Simulation summary

ordered Sr1.5Ca0.5Zn (110) surface (P4/mmm, no. 123), slab thickness = 10.9 Å / DFT-r2SCAN / average nearest-neighbour interatomic distance: 3.315 Å / geometric slab thickness excluding atomic radii: 8.526 Å / shortest interatomic distance: 3.142 Å
Ni4S (001) surface (P-421c, no. 114), slab thickness = 5.0 Å / DFT-r2SCAN / average nearest-neighbour interatomic distance: 2.141 Å / geometric slab thickness excluding atomic radii: 4.675 Å / shortest interatomic distance: 2.125 Å
SrAgZnSi2 (100) surface (I-4m2, no. 119), slab thickness = 8.5 Å / DFT-r2SCAN / average nearest-neighbour interatomic distance: 2.598 Å / geometric slab thickness excluding atomic radii: 6.604 Å / shortest interatomic distance: 2.336 Å
Ti2Cu3Al (10-10) surface (P63/mmc, no. 194), slab thickness = 8.5 Å / DFT-r2SCAN / average nearest-neighbour interatomic distance: 2.514 Å / geometric slab thickness excluding atomic radii: 7.152 Å / shortest interatomic distance: 2.346 Å